First-principles data

r2SCAN predicts that MgAu6Ge (P4/mmm) has a N(EF) with SOC of 0.35 per eV per atom. r2SCAN gives Mg2Au3Zn (P4/mmm) a N(EF) with SOC of 0.25 per eV per atom. r2SCAN predicts that Hf2ZrInN (P4/mmm) has a N(EF) with SOC of 0.44 per eV per atom. r2SCAN gives RhPd3Pt4 (I4/mmm) a N(EF) with SOC of 1.56 per eV per atom. r2SCAN predicts that Tm2Au2Sn (P42/mnm) has a N(EF) with SOC of 0.28 per eV per atom. r2SCAN gives Hf5Rh6Pd (Immm) a N(EF) with SOC of 0.45 per eV per atom. r2SCAN gives TlNiMnSe3 (P21/m) a N(EF) with SOC of 0.45 per eV per atom. r2SCAN gives BaAu2As2 (P21/m) a N(EF) with SOC of 0.41 per eV per atom. r2SCAN gives MoPd4Pt4 (I4/mmm) a N(EF) with SOC of 0.77 per eV per atom. r2SCAN predicts that ordered Hf0.5Zr0.375Ti0.125 (Pmm2) has a N(EF) with SOC of 0.98 per eV per atom and a cohesive energy with SOC of 5.66 eV per atom. r2SCAN gives Ta3Mo2B6 (Cmmm) a N(EF) with SOC of 0.36 per eV per atom. r2SCAN predicts that MgIr4Si6 (I-42m) has a N(EF) with SOC of 0.12 per eV per atom and a cohesive energy with SOC of 5.62 eV per atom. r2SCAN gives Fe14NiIr (Cmmm) a N(EF) with SOC of 0.49 per eV per atom and a cohesive energy with SOC of 4.78 eV per atom. r2SCAN gives Ni6IrZn5 (Immm) a N(EF) with SOC of 0.59 per eV per atom and a cohesive energy with SOC of 3.61 eV per atom. r2SCAN predicts that TaIr2Zn (I4/mmm) has a N(EF) with SOC of 0.27 per eV per atom and a cohesive energy with SOC of 6.07 eV per atom. r2SCAN gives CuMg3Sn2S8 (Imm2) a N(EF) with SOC of 0.36 per eV per atom. r2SCAN predicts that YHfGa6 (P4/mmm) has a N(EF) with SOC of 0.26 per eV per atom. r2SCAN gives Y2Pt4CuP3 (P-4m2) a N(EF) with SOC of 0.43 per eV per atom and a cohesive energy with SOC of 5.23 eV per atom. r2SCAN gives Ca2RhPt3Ga4 (P-4m2) a N(EF) with SOC of 0.36 per eV per atom. r2SCAN gives Ta2CoAs (P21/m) a N(EF) with SOC of 0.46 per eV per atom. r2SCAN gives ScHfAu2Ga2 (P-6m2) a N(EF) with SOC of 0.47 per eV per atom. r2SCAN gives La10Si3Sb3 (P-62m) a N(EF) with SOC of 0.70 per eV per atom. r2SCAN+rVV10 predicts that BaPdSb2 (Cmcm) has a N(EF) with SOC of 0.30 per eV per atom. r2SCAN gives La3Ir2Ga4 (C2/m) a N(EF) with SOC of 0.67 per eV per atom.